According to r2SCAN, Sc<sub>2</sub>O<sub>2</sub>Te (P6<sub>3</sub>/mmc, no. 194) has a mean Sc Bader volume of 9.6 Å³, a mean O Bader volume of 13.9 Å³ and a mean Te Bader volume of 32.4 Å³.